SG4 predicts that Ca2Mg3Ir in P63/mmc has a N(E) within ~0.4 eV of EF of 0.585 states/eV per atom.
r2SCAN+D3(BJ) gives hexagonal V2Cl3Br3 in P-62m a N(E) within ~0.4 eV of EF of 0.501 states/eV per atom, a near-EF spin polarization of 99.98 % and a maximum local spin moment of 1.940 μB.
DFT-PBEsol gives a neutral interstitial O atom in tetragonal CaNi8 intermetallic in I4/mmm (27-atom simulation cell) a N(E) within ~0.4 eV of EF of 1.469 states/eV per atom, a near-EF spin polarization of -53.40 %, a total spin magnetic moment of the cell of 11.42 μB and a maximum local spin moment of 0.561 μB.
N12 gives Cu substituting for Pd in Nb6VPd in I4/mmm (1 in 4) a N(E) within ~0.4 eV of EF of 1.103 states/eV per atom.
DFT-r2SCAN gives Fe-site Mg in hexagonal Fe3Sn (1/18 substitution) a N(E) within ~0.4 eV of EF of 0.533 states/eV per atom, a near-EF spin polarization of -39.02 %, a total spin magnetic moment of the cell of 45.19 μB and a maximum local spin moment of 2.782 μB.
HSE12 gives a neutral Zr vacancy in Zr2Pd9Cu in P4/mmm (24-atom cell) a N(E) within ~0.4 eV of EF of 0.522 states/eV per atom.
r2SCAN+SOC predicts that C-site S in orthorhombic Hf4TiC2N3 in Immm (1/6 substitution) has a N(E) within ~0.4 eV of EF of 0.325 states/eV per atom.
TASK gives Li substituting for Zn (next to 4 Ca and 4 La) in CaLa2Zn3 in P4/mmm (1 in 12) a N(E) within ~0.4 eV of EF of 0.667 states/eV per atom.